amorphous SiO2 with 4.1 OH per nm², band of the bend of OH bonded to Si (the higher in wavenumber of 2 such; 2 modes per cell) at the reacting site before the step O-H* + O-MoCl4* → (O)2MoCl3* + HCl (earlier: MoCl5 binds at O-H and loses Cl as HCl), 1.5 nm² cell / rev-vdW-DF2 (remark: not checked against measurements; one small patch, and a learned potential made the glass) / infrared intensity I⊥ (per cell, field perpendicular to the surface plane): 30 km/mol